compound; symmetry; system; theory; remark; result; lab value
Nb1 O6 Sc1 Sr2; R-3; -; HSE06; -; computed smallest direct gap 4.737 eV; -
Cs1 Se3 Sn1; P-1; -; DSH; -; computed smallest direct gap 2.866 eV; -
ordered Sr0.5Ca0.5O; R-3m; -3% biaxial strain in the (11-20) plane; HSE06; -; computed smallest direct gap 5.053 eV; -
KSnClI2; P21/m; -; DD-RSH-CAM; -; computed smallest direct gap 3.577 eV; -
cubic aluminium phosphide; -; +2% uniaxial strain along [110]; DD-r2SCANH; -; computed smallest direct gap 4.363 eV; unstrained AlP (zincblende, F-43m): smallest direct gap = 3.62 eV (300 K, excitonic gap, photoluminescence)
magnesium boron nitride; P4/mmm; at 8 GPa; HSE06; -; computed smallest direct gap 1.530 eV; -
Ge2BiNbO6; R3; -; HSE06; -; computed smallest direct gap 3.085 eV; -
As1 Ga4 P1 Sb2; P-4m2; on the lattice of In4PAsSb2; HISS+SOC; doubtful: the k-points may have missed a band edge, or a crossing of bands; computed smallest direct gap 0.149 eV; -
Cd1 Hg3 S1 Se1 Te2; Cm; -; HSE06; -; "computed smallest direct gap 0.295 eV; hole mass (harmonic mean over directions) 0.079 m_e"; -
ZrOHI; R-3m; -; HSE06+D3(BJ); -; computed smallest direct gap 3.178 eV; -
Cd5 Mg1 S6; Cm; -; DD-RSH-CAM; -; computed smallest direct gap 3.037 eV; -
Ge9 Pb1; I-4m2; -; HISS; doubtful; computed smallest direct gap 0.289 eV; -